First-principles data

## AlCu$_6$ (No. 166)
HSE06 results
density of states within about 0.2 eV of the Fermi energy: 0.233 states/eV per atom

## MoV$_2$, thin (110)-oriented layer, roughly 11 Å in thickness, outermost V sites occupied by Nb
rev-vdW-DF2 results
density of states within about 0.2 eV of the Fermi energy: 0.842 states/eV per atom

## LaCuAlSi2 (I-4m2), (100) surface, 4.1 Å film
r2SCAN results
remark: doubtful
density of states within about 0.2 eV of the Fermi energy: 0.684 states/eV per atom

## CuRh$_4$Zr$_5$(110) slab (No. 123), t$_{film}$ = 4.6 Å
HISS results
density of states within about 0.2 eV of the Fermi energy: 0.621 states/eV per atom

## Co$_2$IrW, thin (010)-oriented layer, ~9 Å slab cut parallel to the {10-10} planes of the hexagonal parent structure
HSE06 results
density of states within about 0.2 eV of the Fermi energy: 0.400 states/eV per atom
near-E$_F$ spin polarization: -12.74 %
highest spin magnetic moment among all atomic sites: 1.811 Bohr magnetons

## PPdSr(100) slab (No. 109), t$_{film}$ = 8.4 Å
r2SCAN results
density of states within about 0.2 eV of the Fermi energy: 0.623 states/eV per atom

## La2Pd4InAl (P-3m1), (10-10) surface, 11.7 Å film
PBEsol results
remark: doubtful
density of states within about 0.2 eV of the Fermi energy: 0.574 states/eV per atom

## Fe$_5$NiPd$_2$Pt$_2$(110) slab (No. 99), t$_{film}$ = 3.7 Å
HSE06 results
density of states within about 0.2 eV of the Fermi energy: 0.311 states/eV per atom
near-E$_F$ spin polarization: -34.40 %
highest spin magnetic moment among all atomic sites: 3.563 Bohr magnetons

## FeLaSi$_3$(100) slab (No. 107), t$_{film}$ = 6.2 Å
PBEsol results
density of states within about 0.2 eV of the Fermi energy: 0.748 states/eV per atom

## MgLa2VO6 (R-3)
PBEsol results
density of states within about 0.2 eV of the Fermi energy: 0.457 states/eV per atom
near-E$_F$ spin polarization: 100 %
highest spin magnetic moment among all atomic sites: 0.789 Bohr magnetons

## BiMnO$_4$(010) slab (No. 65), t$_{film}$ = 13.5 Å
r2SCAN results
density of states within about 0.2 eV of the Fermi energy: 0.159 states/eV per atom
near-E$_F$ spin polarization: 94.08 %
highest spin magnetic moment among all atomic sites: 3.130 Bohr magnetons

## InMgScZn(110) slab (No. 216), t$_{film}$ = 12.0 Å
r2SCAN results
remark: doubtful
density of states within about 0.2 eV of the Fermi energy: 0.441 states/eV per atom